- Al (space group Fm-3m), Ga on Al's site at the 1/2⟨110⟩ 60° dislocation, Burgers vector 1/2⟨110⟩, line along ⟨110⟩, glide plane (111), one defect per 8.5 Å of line: DFT-PBEsol shortest interatomic distance to Ga at the core 2.73 Å, Löwdin charge on Ga at the dislocation core -0.21 e, distance of the lowest-energy site from the dislocation core centre 2.9 Å, percentage excess in Voronoi volume at its preferred site in the pristine core 8.2 %
- an extra Ga atom in amorphous TiO2, charge +3, mean over cells' lowest sites: DFT-r2SCAN (remark: this method missed its lab check; a learned potential made the glass) distance from Ga to its nearest neighbor 1.85 Å
- interstitial Ga in OH-containing a-SiO2 at one OH group per six Si, q = +2, ensemble mean over amorphous models, lowest-energy site in each: DFT-r2SCAN (remark: this method missed its lab check; the glass is a bond-switching model) distance from Ga to its nearest neighbor 2.00 Å